DFT results

[DFT (PBEsol)] L12 Pt3Al, +2% biaxial strain in the (111) plane: D(E) averaged from about 0.2 eV below to about 0.2 eV above EF = 0.670 states/eV per atom, average band velocity magnitude at EF = 3.843 10⁵ m/s, strain energy per atom = 14.44 meV/atom, direction-averaged in-plane stress σip (positive for tension) = 7.947 GPa
[hybrid DFT (HSE06)] Ga2B2NAs3 (Amm2): D(E) averaged from about 0.2 eV below to about 0.2 eV above EF = 0.059 states/eV per atom